monoclinic BaH2O7Cl2 (space group C2/c), Te_Cl center, 1 in 4 by PBEsol+D3(BJ) => total spin moment per cell 1 Bohr magnetons, max. atomic spin moment m_s 0.136 Bohr magnetons
rhombohedral MgYLuNi9 (space group R3m) by SevenNet-0 (machine-learned potential) => Θ_D (elastic) 349.8 K
D019 Mn3Ge, Ni_Ge center, 1 in 6 by LDA => near-Fermi-level density of states (DOS, window half-width ≈ 0.4 eV) 1.151 states/eV per atom, spin polarization near the Fermi level -12.46 %, total spin moment per cell 54.76 Bohr magnetons, max. atomic spin moment m_s 3.297 Bohr magnetons
orthorhombic V2TaNbO8 (space group Immm), (010) facet, 9.8 Å film by SCAN+rVV10 => net spin moment 0.33 μB per atom
TaFe (space group Pm-3m), (110) surface, 4.3 Å film by HISS => net spin moment 0.49 μB per atom
rhombohedral Ba2BiI (space group R-3m) by SevenNet-l3i5 (machine-learned potential) (remark: doubtful: it relaxed to a cell whose proportions differ from the given one's by over 8%) => V/N 46.9 Å³/atom
orthorhombic Ca2Au4AgAl3 (space group C222), In_Al center (5-fold site), 1 in 9 by r²SCAN => substitutional energy 0.47 eV
orthorhombic barium hafnium sulfide (space group Cmmm), Nb_Hf center, 1 in 6 by PBE0 => theoretical HOMO-LUMO gap 1.450 eV, total spin moment per cell 1 Bohr magnetons, max. atomic spin moment m_s 0.596 Bohr magnetons
trigonal Mo3RuCo2Si3 (space group P3m1), (11-20) facet, 3.9 Å film by HSE06 => near-Fermi-level density of states (DOS, window half-width ≈ 0.2 eV) 0.483 states/eV per atom
tetragonal Tl2HgSnTe4 (space group I-42m), (100) facet, 8.4 Å film by WC (remark: doubtful: it includes the strain energy of another functional's geometry) => E_surf 0.18 J m-2
monoclinic Sn2GeSi (space group P21/m) by PBEsol => V/N 27.6 Å³/atom
orthorhombic HfTi7C2N2 (space group Pmm2), neutral V_Ti center (site 2 of 5), 36-atom cell by HISS => near-Fermi-level density of states (DOS, window half-width ≈ 0.4 eV) 0.404 states/eV per atom
PdNiAuIn2 (space group P3m1), (11-20) surface, 8.7 Å film by PBEsol => electron work function 4.48 eV
monoclinic Pd3NiSe8 (space group C2/m), ultrathin sheet, 1 layer by r2SCAN-L => E_vac − E_VBM 5.41 eV
PtSSe (space group P-3m1), sheet, 1 layer by LDA (remark: doubtful) => conduction band minimum below the vacuum level 5.08 eV
TaMoSi (space group Pnma) by PBEsol+DMFT => theoretical band gap 0.00 eV
monoclinic Pt2AuZn6 (space group C2/m), (100) facet, 8.1 Å film by HSE12s (remark: doubtful: it includes the strain energy of another functional's geometry) => E_surf 1.45 J m-2
tetragonal cadmium diarsenide (space group I4122), Fe_As center, 1 in 16 by LDA => total spin moment per cell 3 Bohr magnetons, max. atomic spin moment m_s 2.678 Bohr magnetons
orthorhombic Cs2LiSb (space group Cmcm), (010) facet, 8.7 Å film by rev-vdW-DF2 (remark: doubtful: it includes the strain energy of another functional's geometry) => E_surf 0.34 J m-2
tetragonal PdNiGe (space group P4/nmm), Mg_Ni center, 1 in 8 by PBEsol => near-Fermi-level density of states (DOS, window half-width ≈ 0.4 eV) 0.380 states/eV per atom
orthorhombic Re6Fe6Al3Ga (space group Fmm2) by PBEsol => net spin moment 0.62 μB per atom
tetragonal La2Sc2Bi2P (space group I4/mmm), neutral V_La center, 35-atom cell by HSE06 => near-Fermi-level density of states (DOS, window half-width ≈ 0.4 eV) 0.601 states/eV per atom
Sc4RhCu2Ga (space group R-3m), (10-10) surface, 5.3 Å film by PBEsol => electron work function 3.45 eV
orthorhombic barium vanadium trisulfide, (010) facet, 17.1 Å film by PBEsol => E_surf 0.34 J m-2